Simulation summary

| crystal | symmetry | case | theory | remark | result |
|---|---|---|---|---|---|
| rhombohedral AgGa2Sc4Zn | No. 166 | v_Ga (q = 0) center, 32-atom cell | HSE06 | - | electronic density of states near the Fermi level (within about 0.4 eV) 0.552 states/eV per atom |
| monoclinic CdO3SnZn | No. 11 | Cu_Zn center, 1 in 4 | BLYP+D3 | - | substitution energy E_sub 2.29 eV |
| monoclinic CdCu2S3SeSi | No. 8 | (010)-oriented surface, 7.7 Å film | PBEsol | - | ionization potential 5.71 eV |
| AgIn2 | Fm-3m | neutral N interstitial, 24-atom cell | MS-PBEl | - | electronic density of states near the Fermi level (within about 0.4 eV) 0.364 states/eV per atom |
| Zn4Al3 | P63/m | (0001) surface, 11.5 Å film | r2SCAN | doubtful | surface energy 0.59 J/m² |
| tetragonal Ba4LaMg5 | No. 123 | - | PBEsol | without LO-TO splitting | highest phonon wavenumber at q = 0 (without LO–TO splitting) 172 cm-1 |
| NiAuSn4 | P4/mmm | (101) surface, 14.9 Å film | PBEsol | - | E_vac − EF 4.25 eV |
| tetragonal Ba2Ge3NiPt4 | No. 115 | v_Pt (q = 0) center (site 2 of 3), 30-atom cell | PBEsol | - | electronic density of states near the Fermi level (within about 0.4 eV) 0.746 states/eV per atom |
| α′-Ga2S3 | No. 9 | Hg_Ga center (site 1 of 2), 1 in 16 | PET-OMat-S (machine-learned potential) | - | substitution energy E_sub 2.09 eV |
| YScGa | P4/nmm | (100) surface, 8.5 Å film | r2SCAN | - | computed band-gap energy 0.00 eV |
| InPtSr | - | thin (001)-oriented layer, about 14 Å thick (on the ordered crystal's own axes), with Au for the outermost Pt | r2SCAN | - | E_vac − EF 3.55 eV |
| HfMgSc | - | thin (100)-oriented layer, about 8 Å thick, with In for the outermost Mg | LDA | - | electronic density of states near the Fermi level (within about 0.2 eV) 1.148 states/eV per atom |
| CuIrRu | - | thin (101)-oriented layer, about 10 Å thick, with Rh for the outermost Cu | PBEsol | - | electronic density of states near the Fermi level (within about 0.2 eV) 1.076 states/eV per atom |
| Hf2ZrS3Se3 | R3 | Bi substituting for Zr, 1 in 4 | r²SCAN+rVV10 | - | substitution energy E_sub 4.90 eV |
| monoclinic CaCl4S2Sr3 | No. 6 | - | r²SCAN+D3(BJ) | - | bulk modulus K 22 GPa |
| trigonal CMoN2Nb2 | No. 156 | N_C (q = 0) center, 24-atom cell, from the pure elements | WC | doubtful: it includes the strain energy of another functional's geometry | E_f -1.60 eV |
| tetragonal Ca2InMgO | No. 123 | - | HSE12s | - | computed band-gap energy 0.00 eV |
| tetragonal IrNiO6Sr2 | No. 87 | (100)-oriented surface, 8.2 Å film | PBEsol | - | magnetization M 0.35 Bohr magnetons per atom |
| rhombohedral BiS15Ta8 | No. 160 | - | r2SCAN | - | electronic density of states near the Fermi level (within about 0.4 eV) 0.464 states/eV per atom |
| Pt2Al3 | P-3m1 | Ir substituting for Al (11-fold site), 1 in 27 | PBEsol | - | substitution energy E_sub 2.69 eV |
| orthorhombic Rh3RuZr4 | No. 38 | - | r²SCAN+rVV10 | - | electronic density of states near the Fermi level (within about 0.4 eV) 0.440 states/eV per atom |
| cubic KO3Ta | - | Al_Ta center, 1 in 8 | LAK | doubtful: it includes the strain energy of another functional's geometry | substitution energy E_sub 6.09 eV |
| MnPt3Sb8 | R-3 | - | MACE-MPA-0 (machine-learned potential) | not the ground state | elastic constant C44 45.49 GPa; Voigt-Reuss-Hill Poisson ratio ν_VRH 0.244; aggregate compressional wave velocity VP 3.551 km s⁻¹; transverse elastic wave velocity in the polycrystal 2.067 km s⁻¹; θD from the mean sound velocity 239.8 K |
| monoclinic Cs2Hg2SnTe4 | No. 12 | - | r2SCAN | - | mh* (harmonic average over directions) 0.817 mₑ |
| tetragonal BrCl5Cs2Ni | No. 107 | I_Cl center (site 1 of 2), 5% I | PBEsol | - | median photon energy of the optical transitions 1.662 eV |
| tetragonal BiScZr | No. 129 | (100)-oriented surface, 10.6 Å film | r2SCAN | - | E_vac − EF 3.72 eV |
| tetragonal Se4Zr5 | No. 87 | (001)-oriented surface, 7.2 Å film | HSE06 | doubtful: it includes the strain energy of another functional's geometry | surface energy 1.28 J/m² |
| monoclinic O8P2ScV | No. 12 | Va_O (q = 0) center (site 2 of 3), 36-atom cell | r²SCAN+D3(BJ) | - | net spin magnetization integrated over the cell 6 Bohr magnetons; largest on-site spin moment 1.623 Bohr magnetons |
| tetragonal InMg2Rh3 | No. 123 | (110)-oriented surface, 8.9 Å film | r²SCAN+SOC | - | electronic density of states near the Fermi level (within about 0.2 eV) 0.535 states/eV per atom |
| orthorhombic Fe2Mn2Ni5Pd | No. 47 | - | LDA | doubtful: it includes the strain energy of another functional's geometry | energy of mixing ΔE_mix (reference states: Fe4PdNi5 and Mn4PdNi5, both in space group Pmmm) -15.80 meV per atom |
| tetragonal B8Mg23MnN24 | No. 107 | - | PBEsol+DMFT | - | maximum dynamically screened moment of a d shell in the paramagnetic state 4.687 Bohr magnetons; maximum equal-time d-shell moment 4.722 Bohr magnetons |
| phenacite-type Ge3N4 | - | Se_Ge center, 1 in 18 | r²SCAN+rVV10 | - | substitution energy E_sub 5.61 eV |